We ran r2SCAN on an H atom (of a hydroxyl; nearest O at 0.980 and 2.15 Å; its O has Zn at 2.11 Å (which has 4 O), In at 2.17 Å (5 O), In at 2.34 Å (6 O)) at interstitial H (charge +1; as a hydroxyl; nearest metals Zn at 2.4 Å, In at 2.5 Å, Zn at 2.7 Å, In at 2.8 Å and Ga at 2.8 Å) in a-InGaZnO (In:Ga:Zn = 3:1:2) (remark: such values missed their lab check, which had only other elements; a learned potential made the glass) and found that its ²H quadrupole coupling constant C_Q is 0.254 MHz and its quadrupolar asymmetry parameter ηQ is 0.05.

When an H atom (neighbours In at 1.98 Å (which has 5 O), In at 2.13 Å (4 O), In at 2.40 Å (4 O); nearest O at 2.59 and 2.71 Å) at an O vacancy holding one H (charge +1; as H on metal; the missing O was bonded to 3 In; nearest metals In at 2.0 Å, In at 2.1 Å, In at 2.4 Å, Ga at 3.1 Å and Zn at 3.3 Å) in amorphous In-Ga-Zn oxide (In:Ga:Zn = 2:3:1) is calculated with HSE06 on r2SCAN geometries (remark: such values missed their lab check, which had only other elements; a learned potential made the glass), the ²H quadrupole coupling constant C_Q is -0.026 MHz and the quadrupolar asymmetry parameter ηQ is 0.38.